{"compound": "substitutional Re on the Ru site in amorphous Ru50Ta50", "system": "mean over sites", "method": "PBEsol on r2SCAN geometries", "remark": "not checked against measurements; a learned potential made the glass; only 2 sites gave a value; sites were chosen for an easy hop of the host's atom", "binding energy to a neighbouring Ru vacancy (positive if they attract) [eV]": -0.19, "barrier to hop into a neighbouring Ru vacancy [eV]": 0.63}
{"compound": "substitutional Hf on the Ru site in amorphous Ru50Ta50", "system": "mean over sites", "method": "r2SCAN", "remark": "not checked against measurements; a learned potential made the glass; only 2 sites gave a value; sites were chosen for an easy hop of the host's atom", "binding energy to a neighbouring Ru vacancy (positive if they attract) [eV]": 0.26, "barrier to hop into a neighbouring Ru vacancy [eV]": 0.25}
{"compound": "substitutional Rh on the Ru site in amorphous Ru72B28", "system": "mean over sites", "method": "r2SCAN", "remark": "not checked against measurements; a learned potential made the glass; sites were chosen for an easy hop of the host's atom", "binding energy to a neighbouring Ru vacancy (positive if they attract) [eV]": 0.11, "barrier to hop into a neighbouring Ru vacancy [eV]": 0.59}
{"compound": "substitutional Ir on the Ru site in amorphous Ru50Ti50", "system": "mean over sites", "method": "PBEsol on r2SCAN geometries", "remark": "not checked against measurements; a learned potential made the glass; sites were chosen for an easy hop of the host's atom", "binding energy to a neighbouring Ru vacancy (positive if they attract) [eV]": 0.15, "barrier to hop into a neighbouring Ru vacancy [eV]": 0.68}
{"compound": "substitutional Pd on the Ru site in amorphous Ru50Ta50", "system": "mean over sites", "method": "r2SCAN", "remark": "not checked against measurements; a learned potential made the glass; only 2 sites gave a value; sites were chosen for an easy hop of the host's atom", "binding energy to a neighbouring Ru vacancy (positive if they attract) [eV]": 0.12, "barrier to hop into a neighbouring Ru vacancy [eV]": 0.56}
{"compound": "substitutional Li on the Ru site in amorphous Ru50Ta50", "system": "mean over sites", "method": "RPBE on r2SCAN geometries", "remark": "not checked against measurements; a learned potential made the glass; only 1 site gave a value; sites were chosen for an easy hop of the host's atom", "binding energy to a neighbouring Ru vacancy (positive if they attract) [eV]": -0.11, "barrier to hop into a neighbouring Ru vacancy [eV]": 0.41}
{"compound": "substitutional Cu on the Ru site in amorphous Ru72B28", "system": "mean over sites", "method": "r2SCAN", "remark": "not checked against measurements; a learned potential made the glass; some hops differ from the host atom's; sites were chosen for an easy hop of the host's atom", "binding energy to a neighbouring Ru vacancy (positive if they attract) [eV]": 0.04}
{"compound": "substitutional Al on the Ru site in amorphous Ru80P20", "system": "mean over sites", "method": "RPBE on r2SCAN geometries", "remark": "not checked against measurements; a learned potential made the glass; sites were chosen for an easy hop of the host's atom", "binding energy to a neighbouring Ru vacancy (positive if they attract) [eV]": 0.15, "barrier to hop into a neighbouring Ru vacancy [eV]": 0.43}
{"compound": "substitutional Ti on the Ru site in amorphous Ru70Ta30", "system": "mean over sites", "method": "RPBE on r2SCAN geometries", "remark": "not checked against measurements; a learned potential made the glass; only 2 sites gave a value; sites were chosen for an easy hop of the host's atom", "binding energy to a neighbouring Ru vacancy (positive if they attract) [eV]": 0.26, "barrier to hop into a neighbouring Ru vacancy [eV]": 0.20}
{"compound": "substitutional Ta on the Ru site in amorphous Ru50Ta50", "system": "mean over sites", "method": "RPBE on r2SCAN geometries", "remark": "not checked against measurements; a learned potential made the glass; only 2 sites gave a value; sites were chosen for an easy hop of the host's atom", "binding energy to a neighbouring Ru vacancy (positive if they attract) [eV]": -0.04, "barrier to hop into a neighbouring Ru vacancy [eV]": 0.39}
{"compound": "substitutional W on the Ru site in amorphous Ru50Ta50", "system": "mean over sites", "method": "PBEsol on r2SCAN geometries", "remark": "not checked against measurements; a learned potential made the glass; some hops don't start from their lowest state; only 2 sites gave a value; sites were chosen for an easy hop of the host's atom", "binding energy to a neighbouring Ru vacancy (positive if they attract) [eV]": -0.16, "barrier to hop into a neighbouring Ru vacancy [eV]": 0.48}
{"compound": "substitutional Ti on the Ru site in amorphous Ru80P20", "system": "mean over sites", "method": "PBEsol on r2SCAN geometries", "remark": "not checked against measurements; a learned potential made the glass; sites were chosen for an easy hop of the host's atom", "binding energy to a neighbouring Ru vacancy (positive if they attract) [eV]": 0.21, "barrier to hop into a neighbouring Ru vacancy [eV]": 0.29}
{"compound": "substitutional Al on the Ru site in amorphous Ru50Ti50", "system": "mean over sites", "method": "r2SCAN", "remark": "not checked against measurements; a learned potential made the glass; sites were chosen for an easy hop of the host's atom", "binding energy to a neighbouring Ru vacancy (positive if they attract) [eV]": -0.20, "barrier to hop into a neighbouring Ru vacancy [eV]": 0.47}
{"compound": "Ag on Ru's site in amorphous Ru80P20", "system": "mean over sites", "method": "PBEsol on r2SCAN geometries", "remark": "not checked against measurements; a learned potential made the glass; sites were chosen for an easy hop of the host's atom", "binding energy to a neighbouring Ru vacancy (positive if they attract) [eV]": 0.43, "barrier to hop into a neighbouring Ru vacancy [eV]": 0.66}
{"compound": "Ta on Ru's site in amorphous Ru37Ta37N26", "system": "mean over sites", "method": "r2SCAN", "remark": "not checked against measurements; a learned potential made the glass; some hops differ from the host atom's; only 2 sites gave a value; sites were chosen for an easy hop of the host's atom", "binding energy to a neighbouring Ru vacancy (positive if they attract) [eV]": 0.25}
{"compound": "substitutional Cu on the Ru site in amorphous Ru50Zr50", "system": "mean over sites", "method": "RPBE on r2SCAN geometries", "remark": "not checked against measurements; a learned potential made the glass; sites were chosen for an easy hop of the host's atom", "binding energy to a neighbouring Ru vacancy (positive if they attract) [eV]": -0.11, "barrier to hop into a neighbouring Ru vacancy [eV]": 0.87}
{"compound": "In on Ru's site in amorphous Ru50Ta50", "system": "mean over sites", "method": "PBEsol on r2SCAN geometries", "remark": "not checked against measurements; a learned potential made the glass; only 1 site gave a value; sites were chosen for an easy hop of the host's atom", "binding energy to a neighbouring Ru vacancy (positive if they attract) [eV]": 0.30, "barrier to hop into a neighbouring Ru vacancy [eV]": 0.56}
{"compound": "substitutional Cu on the Ru site in amorphous Ru46W28N26", "system": "mean over sites", "method": "PBEsol on r2SCAN geometries", "remark": "not checked against measurements; a learned potential made the glass; only 2 sites gave a value; sites were chosen for an easy hop of the host's atom", "binding energy to a neighbouring Ru vacancy (positive if they attract) [eV]": 0.25}
{"compound": "substitutional Rh on the Ru site in amorphous Ru50Zr50", "system": "mean over sites", "method": "PBEsol on r2SCAN geometries", "remark": "not checked against measurements; a learned potential made the glass; sites were chosen for an easy hop of the host's atom", "binding energy to a neighbouring Ru vacancy (positive if they attract) [eV]": -0.01, "barrier to hop into a neighbouring Ru vacancy [eV]": 0.95}
{"compound": "W on Ru's site in amorphous Ru80P20", "system": "mean over sites", "method": "RPBE on r2SCAN geometries", "remark": "not checked against measurements; a learned potential made the glass; sites were chosen for an easy hop of the host's atom", "binding energy to a neighbouring Ru vacancy (positive if they attract) [eV]": 0.03, "barrier to hop into a neighbouring Ru vacancy [eV]": 0.73}
{"compound": "substitutional Sn on the Ru site in amorphous Ru50Ta50", "system": "mean over sites", "method": "RPBE on r2SCAN geometries", "remark": "not checked against measurements; a learned potential made the glass; only 1 site gave a value; sites were chosen for an easy hop of the host's atom", "binding energy to a neighbouring Ru vacancy (positive if they attract) [eV]": 0.34, "barrier to hop into a neighbouring Ru vacancy [eV]": 0.66}